- Lu3Ge4 [Cmcm, no. 63]: r2SCAN bulk modulus 86 GPa
- MgTiAl2 [P4/mmm, no. 123]: r2SCAN bulk modulus 88 GPa
- Ni2CoSbO6 [P1, no. 1]: r2SCAN+U bulk modulus 195 GPa
- Bi4As3 [R-3m, no. 166]: r2SCAN+rVV10 bulk modulus 50 GPa
- Ca2Pt4InSi3 [P-4m2, no. 115]: r2SCAN bulk modulus 128 GPa
- Mg2Pd3Au4 [C2/m, no. 12]: r2SCAN bulk modulus 138 GPa
- tetragonal YC2 [I4/mmm]: r2SCAN bulk modulus 120 GPa
- α-calcium metal: r2SCAN bulk modulus 18 GPa [expt.: bulk modulus = 17.2 GPa]
- Cu8Au [I4/mmm, no. 139]: r2SCAN bulk modulus 163 GPa
- CuInZrSe3 [Cmcm]: r2SCAN bulk modulus 38 GPa
- AgMnInTe3 [Cm, no. 8]: r2SCAN+rVV10 bulk modulus 43 GPa
- Sr5SnGe2 [I4/mcm]: r2SCAN bulk modulus 33 GPa